Calculated properties

Calculations on the (110) surface of Ta2CN (Cmc21) (8.2 Å film) with HSE03 yield a density of states within about 0.2 eV of the Fermi level of 0.257 states/eV per atom.

With HSE12s, we obtain for a (110)-oriented Ir2Ni5Ga surface (Fmmm) (10.4 Å slab) a computed band gap of 0.00 eV.

Calculations on a (11-20)-oriented AcCuF6 surface (R-3m) (10.7 Å slab) with vdW-DF2 (remark: doubtful: it includes the strain energy of another functional's geometry) yield a surface energy of 0.45 J/m2.

Calculations on a neutral Ti monovacancy in Ti2Cu3Al (P6_3/mmc) (36-atom simulation cell) with SOGGA yield a density of states within about 0.4 eV of the Fermi level of 0.901 states/eV per atom, a spin polarisation near the Fermi level of 15.49 %, a net spin moment of the cell of 12.96 μB and a largest spin moment on one atom of 0.866 μB.

Calculations on a Cd-for-Au substitution in Nb6RhAu (Pm-3) (1 of 4 replaced) with r²SCAN+SOC yield a substitution energy of 1.19 eV.

Calculations on a Pd-for-Mg substitution in antifluorite magnesium methanide (1 of 32 replaced) with MACE-MPA-0 (machine-learned potential) yield a substitution energy of 0.92 eV.

With TM, we obtain for a (010)-oriented B4NP2As surface (Cm) (6.1 Å slab) (remark: doubtful: it includes the strain energy of another functional's geometry) a surface energy of 0.64 J/m2.

Calculations on a (110)-oriented MgCu2SnSe4 surface (Pmn2_1) (10.6 Å slab) with DFT (PBEsol) yield an electron affinity of 4.29 eV.

With DFT (r2SCAN), we obtain for a neutral Ga monovacancy (4-fold site) in Sr3Zn8Ga3 (C2/m) (pure-element reservoirs, 28-atom supercell) (remark: doubtful: a label or description may not fit the structure that was computed) a defect formation energy of 1.16 eV.

With DFT (PBEsol), we obtain for Hf2IrSi2 (Immm) a computed band gap of 0.00 eV.

Calculations on a (110)-oriented Pt2AuZn3 surface (P4/mmm) (4.0 Å slab) with r²SCAN+SOC yield a density of states within about 0.2 eV of the Fermi level of 0.413 states/eV per atom.

With DFT (r2SCAN), we obtain for a Cu-for-Pt substitution (4-fold site) in Y2Pt3ZnGa4 (C222) (1 of 9 replaced) a substitution energy of 1.42 eV.

Calculations on the (001) surface of Np2Se5 (P42/nmc) (5.2 Å film) with DFT (PBEsol) yield a mean distance to the nearest neighbour of 2.689 Å, a distance between the film's outermost nuclei of 3.312 Å and a shortest distance between two atoms of 2.583 Å.

With vdW-DF2, we obtain for HfZrTi2S4Se4 (C2/m) a volume of 24.8 Å³/atom.

Calculations on Ga2Te4Se (C2/m) with PET-OMAD-S+D3(BJ) (machine-learned potential) yield a shear modulus (Hill average) of 19.97 GPa, a Young's modulus (Hill average) of 50.19 GPa, a highest zone-centre vibration of the computed cell of 244.5 cm⁻¹ and a Poisson's ratio (Hill average) of 0.257.

With HSE06@PBE, we obtain for a (010)-oriented AgBi2S3Cl surface (P2_1/m) (4.0 Å slab) a computed smallest direct gap of 2.504 eV.